{"formula": "MoSe3SBr", "sg": "P-1", "xc": "HSE06", "calculated Eg [eV]": 1.9}
{"formula": "Al2RhC4O4Cl7", "sg": "P-1", "xc": "r²SCAN+rVV10", "average Bader charge of Al [e]": 2.46, "average Bader charge of Rh [e]": 0.67, "average Bader charge of C [e]": 1.17, "average Bader charge of O [e]": -1.13, "average Bader charge of Cl [e]": -0.82}
{"formula": "Rh3In2Sn2", "sg": "R-3m", "xc": "r2SCAN", "bare intraband plasma frequency ħω_p [eV]": 3.96, "smallest principal value of unscreened ħω_p [eV]": 2.85, "lowest-energy plasmon [eV]": 15.57, "plasmonic figure of merit −ε′/ε″ at 633 nm": 0.23, "solar absorptance of an opaque sample [%]": 44, "daylight transmittance of a 10 nm film [%]": 32}
{"formula": "Ca2OTe", "sg": "P4/nmm", "xc": "r2SCAN", "shortest Ca–O bond length [angstrom]": 2.23, "shortest Ca–Te bond length [angstrom]": 3.19}
{"formula": "BaCu4Ga2", "sg": "I4/mcm", "xc": "r2SCAN", "average Bader charge of Ba [e]": 1.17, "average Bader charge of Cu [e]": -0.25, "average Bader charge of Ga [e]": -0.08}
{"formula": "Ti5Co6In", "sg": "Cmmm", "xc": "r2SCAN", "Ti 3d PDOS at EF (states/eV/Ti atom)": 0.48, "Co 3d PDOS at EF (states/eV/Co atom)": 0.14, "In 5s PDOS at EF (states/eV/In atom)": 0.012, "In 5p PDOS at EF (states/eV/In atom)": 0.24}
{"formula": "GdCu(SeO3)2Cl", "sg": "P-1", "xc": "r²SCAN shifted to the HSE06 gap", "RI (long-wavelength limit)": 1.87, "clamped-ion dielectric permittivity ε(∞)": 3.51, "RI at 589 nm": 1.91, "birefringence Δn at long wavelengths": 0.141, "optical birefringence at 589 nm": 0.160, "Abbe number (νd)": 33}
{"formula": "ScMgRhIn3", "sg": "Pmma", "xc": "r2SCAN", "volume-normalized absorption cross section of a small nanosphere in water (400–700 nm) [μm²/μm³]": 13, "volume-normalized absorption cross section of a small nanosphere in water (700–1350 nm) [μm²/μm³]": 3.6}
{"formula": "MgZr3Mn2", "sg": "P4/mmm", "xc": "r2SCAN", "hyperbolic window width [eV]": 0.00, "mean imaginary part of the interband dielectric function from 800 to 2500 nm": 32}
{"formula": "NaTlCa2Br6", "sg": "R3", "xc": "r²SCAN+rVV10", "ΔE(VB1–VB2) [eV]": 0.59}
{"formula": "Pt9Sn2Ge", "sg": "P4/mmm", "xc": "r2SCAN", "Pt 5d PDOS at EF (states/eV/Pt atom)": 0.39, "Sn 5s PDOS at EF (states/eV/Sn atom)": 0.001, "Sn 5p PDOS at EF (states/eV/Sn atom)": 0.070, "Ge 4s PDOS at EF (states/eV/Ge atom)": 0.001, "Ge 4p PDOS at EF (states/eV/Ge atom)": 0.085}
{"formula": "M-YTaO4", "sg": "C2/c", "xc": "r2SCAN", "incompressibility [GPa]": 163}
{"formula": "MgNi2O4", "sg": "P-1", "xc": "r²SCAN+U", "n(Ni 3d) per atom summed over filled states": 8.1, "centroid of the occupied Ni 3d PDOS (E_VBM = 0) [eV]": -3.36, "n(O 2p) per atom summed over filled states": 5.0, "centroid of the occupied O 2p PDOS (E_VBM = 0) [eV]": -3.40}
{"formula": "ordered TiPtGe0.5Si0.5", "sg": "Pm", "xc": "r2SCAN", "elastic shear modulus [GPa]": 72.3, "Young modulus [GPa]": 190, "Poisson ratio": 0.32, "density [g cm⁻³]": 9.45, "bulk modulus [GPa]": 173, "universal anisotropic index": 0.54}
{"formula": "La6Ag2Au", "sg": "P-3m1", "xc": "r2SCAN", "La 5d PDOS at EF (states/eV/La atom)": 0.99, "La 4f PDOS at EF (states/eV/La atom)": 0.13, "Ag 4d PDOS at EF (states/eV/Ag atom)": 0.065, "Au 5d PDOS at EF (states/eV/Au atom)": 0.067}
{"formula": "CaPd5Bi2", "sg": "Immm", "xc": "r2SCAN", "R at λ = 450 nm [%]": 51, "R at λ = 550 nm [%]": 54, "R at λ = 633 nm [%]": 58, "R at λ = 650 nm [%]": 59}